Task: estimate the r²SCAN+rVV10 result for a surface Ru atom (bonded to 6 Al and 4 Ru, and to Br of the adsorbate; 0.1 Å above the adsorbate-free surface's top heavy atom; one of 5 alike) beside reacted TiBr4 (split into Br3Ti (on Al and Ru) and Br (on Ru)) on bare RuAl(110) surface (coverage 1.00 per nm²) (remark: other products may be lower).
Answer: length of the shortest ruthenium–aluminum bond 2.54 Å, longest Ru–Al bond length 2.67 Å, d_min(Ru–Ru) 2.93 Å, longest Ru–Ru bond 3.09 Å and Ru(surface)-Br(adsorbate) bond distance 2.69 Å